DFT results

According to r2SCAN, monoclinic CuAl<sub>2</sub>CrTi<sub>2</sub>S<sub>8</sub> in Cm (600 K) has a lattice thermal conductivity along the a axis within a single 100 nm grain of 2.3 W m-1 K-1, a lattice thermal conductivity along the b axis within a single 100 nm grain of 2.4 W m-1 K-1 and a lattice thermal conductivity along the c axis within a single 100 nm grain of 2.4 W m-1 K-1.

At the r2SCAN level, orthorhombic Zn<sub>2</sub>GeAs<sub>4</sub> in Pnma (600 K) shows a lattice thermal conductivity along the a axis within a single 100 nm grain of 1.3 W m-1 K-1, a lattice thermal conductivity along the b axis within a single 100 nm grain of 1.9 W m-1 K-1 and a lattice thermal conductivity along the c axis within a single 100 nm grain of 1.6 W m-1 K-1.

At the r2SCAN+rVV10 level, orthorhombic strontium indium arsenide Sr<sub>3</sub>In<sub>2</sub>As<sub>4</sub> in Pnnm (300 K) shows a lattice thermal conductivity along the a axis within a single 100 nm grain of 1.0 W m-1 K-1, a lattice thermal conductivity along the b axis within a single 100 nm grain of 1.2 W m-1 K-1 and a lattice thermal conductivity along the c axis within a single 100 nm grain of 2.4 W m-1 K-1.

At the r2SCAN level, orthorhombic YPS in Pnma (600 K) shows a lattice thermal conductivity along the a axis within a single 100 nm grain of 2.9 W m-1 K-1, a lattice thermal conductivity along the b axis within a single 100 nm grain of 3.7 W m-1 K-1 and a lattice thermal conductivity along the c axis within a single 100 nm grain of 1.5 W m-1 K-1.